Within r2SCAN+rVV10, Ca2CdP2 (Cmc21) is found to have an E$_{form}$ of -1.1 eV/atom.
Within r²SCAN, YPtSi (Pnma) (no spin) is found to have an E$_{form}$ of -1.3 eV/atom.